Computed values

Pca2_1 Hf₀.₅Zr₀.₅O₂(111) ferroelectric capacitor with Rh(111) electrodes under short-circuit boundary conditions, 6 cation planes thick, ordered alloy, fcc Rh strained to fit the film, abrupt single-domain model, polarization counted from cubic fluorite, with 1/2 N added for each outermost cation at its top interface, polarized toward the top interface, at the interface that the polarization points toward; r2SCAN+rVV10 (remark: not checked against measurements); areal density of contacts from the film's Hf to the electrode's Rh: 13.3 per nm²; shortest length of contacts from the film's Hf to the electrode's Rh: 2.85 Å; mean length of contacts from the film's Hf to the electrode's Rh: 3.35 Å; areal density of contacts from the film's Zr to the electrode's Rh: 13.3 per nm²; shortest length of contacts from the film's Zr to the electrode's Rh: 2.95 Å; mean length of contacts from the film's Zr to the electrode's Rh: 3.35 Å
subsurface interstitial H under the Co/Si-terminated CoSi2(110) surface, the most weakly bound atom of an adsorbed layer of 9.9 H atoms/nm² (8 per cell), with the others left on the surface, most stable site 2.15 to 4.3 Å deep; BEEF-vdW on rescaled rev-vdW-DF2 geometries (remark: the same calculation in rev-vdW-DF2 missed its lab check on pure metals; reference state: metastable, as a structure with another adatom moved lies lower); energy relative to H on the surface: 1.29 eV